At the r²SCAN+rVV10 level, the reaction WF6 → WF5* + F* at a full inhibitor layer of acetylacetone (enol) (bound by Hacac → C5H7O2* + ½ H2; 3.4 per nm²) on clean TiN(100) surface (supercell area of 1.78 nm²) shows a Bader charge of the reacting Ti atom at the transition state of 2.04 e, a Bader charge of the reacting W atom at the transition state of 2.83 e and a Bader charge of the reacting F atom at the transition state of -0.76 e.